BiAsF10 in P4/m | r2SCAN (remark: doubtful: it includes the strain energy of another functional's geometry) | ΔEf -2.00 eV atom⁻¹
hafnium zirconium tantalum sulfide HfZr2TaS8 in P2 | PBE+D3(BJ) | ΔEf -1.53 eV atom⁻¹